DFT results

According to r²SCAN on r²SCAN+rVV10 geometries, a surface W atom (bonded to 10 W, and to 2 C of the adsorbate; 0.2 Å above the adsorbate-free surface's top heavy atom; one of 2 alike) beside intact adsorbed Mo(CO)6 on adsorbate-free W(110) (adsorbate coverage of 0.88 per nm²) (remark: at best metastable, as a reacted form is lower) has a ground-state Bader charge of W of 0.42 e and a final-state Bader charge of W, including the core-hole charge of -0.14 e.